Simulation summary

Crystal, Symmetry, Case, Method, Computed bandgap [eV]
RuRh2Ga3, "P4/mmm, tetragonal", -, r²SCAN, 0.00
BaCu2P2, "P4/nmm, tetragonal", "(100) surface, 4.2 Å thin film", vdW-DF-cx, 0.00
AlGa3TeS2Se, Cm, -, GW (G0W0 from PBEsol), 1.61
YAgSe2, "P-3m1, trigonal", "(11-20) surface, 4.0 Å thin film", optB88-vdW, 1.59
Ti2SiN, R-3m, -, HSE06, 0.00
ZrMoO4, I41/amd, "(110) surface, 3.5 Å film", HSE06, 1.97
HfPt2, "I4/mmm, tetragonal", "(101) surface, 12.7 Å thin film", GGA-PBEsol, 0.00
Co2Ni3Al2, "C2/m, monoclinic", "(100) surface, 3.7 Å thin film", GGA-PBEsol, 0.00